Simulation summary

r2SCAN+rVV10 run on HCOOH adsorbed on the clean Ru(0001) surface, coverage 0.99 × 10¹⁴ cm⁻², molecular state (remark: at best metastable, as a reacted form is lower in r2SCAN+rVV10) finished: shortest bond from adsorbate O to surface Ru = 2.16 angstrom, largest change in d(C–O) from the free to the adsorbed molecule = -0.044 angstrom, largest change in d(O–H) from the free to the adsorbed molecule = 0.041 angstrom, largest change in d(C–H) from the free to the adsorbed molecule = -0.005 angstrom